Calculated properties

When v(Hg) (q = 0) (next to 4 Te) in Hg5SSeTe3 (Cm) (cell size N_atoms = 30) is calculated with optPBE-vdW (remark: doubtful), the net μ_spin per cell is 0.085 μ_B.
We ran optB88-vdW on a GaCuY2(110) slab (Fm-3m) (9.9 Å thick layer) and found that its calculated energy band gap is 0.00 eV.
We ran r²SCAN on Au(Ga) (q = 0) (site 2 of 2) in Ga3AuSc4 (P4/mmm) (32 atoms per supercell, pure elements as reference) (remark: doubtful) and found that its defect formation enthalpy ΔH_f is -0.61 eV.
We ran r2SCAN+D3(BJ) on a neutral O interstitial in Cs2ZrO3 (Cmcm) (36-atom cell, from the pure elements) and found that its defect formation enthalpy ΔH_f is -0.12 eV.
When the (110) surface of Y8IrZn2 (C2/m) (4.8 Å film) is calculated with HSE, the vacuum work function is 2.88 eV.
We ran MACE-MPA-0 (machine-learned potential) on a neutral H interstitial in Y10Ga3Sb3 (P-62m) (32-atom cell, from the pure elements) and found that its defect formation enthalpy ΔH_f is -0.90 eV.
When v(C) (q = 0) (site 1 of 5) in TiSi3TaC5 (P3m1) (40 atoms per supercell, pure elements as reference) is calculated with WC (remark: doubtful: it includes the strain energy of another functional's geometry), the defect formation enthalpy ΔH_f is 0.96 eV.
We ran HSE on the (11-20) surface of SrNiAl2 (R3m) (4.2 Å film) and found that its calculated energy band gap is 0.00 eV.
We ran MS-B86bl on the (100) surface of RbLi2F3 (I4/mmm) (3.8 Å film) and found that its ionisation energy is 6.74 eV.
We ran r²SCAN on v(Sn) (q = 0) (next to 4 Si) in Sn2Si9C (P3m1) (36 atoms per supercell, pure elements as reference) and found that its defect formation enthalpy ΔH_f is 1.26 eV.
When a Zn2MgTe3(110) slab (Cmc21) (12.8 Å thick layer) is calculated with PET-OMat-S (machine-learned potential), the surface energy is 0.22 J/m².
When Co(Ni) in Al2AgNi (P4/mmm) (1 out of 8) is calculated with r²SCAN (remark: doubtful), the density of electronic states g(E) within roughly 0.4 eV on either side of the Fermi level is 0.295 states/eV per atom.
When a sheet of AsSe2 (C2/m) (2-layer-thick film) is calculated with r2SCAN+D3(BJ), the cleaving energy is 0.36 J/m².
When Va(V) (q = 0) in V2SrBa2O8 (R-3m) (cell size N_atoms = 26) is calculated with GGA-PBEsol (remark: doubtful: the cell's symmetry or starting geometry may have kept it from a lower structure), the net μ_spin per cell is 1 μ_B and the max. atomic spin moment m_s is 0.245 μ_B.
We ran r2SCAN+D3(BJ)-ATM on Ti5Ge3 (Fmmm) and found that its density of electronic states g(E) within roughly 0.4 eV on either side of the Fermi level is 0.968 states/eV per atom.
We ran r²SCAN on TiZr2HfS2O6 (C2) (remark: doubtful: the cell and its end members may not have kept one structure) and found that its ΔH_mix relative to HfZr2TiO8 (C222) and HfZr2TiS8 (C222) is 227.8 meV/atom.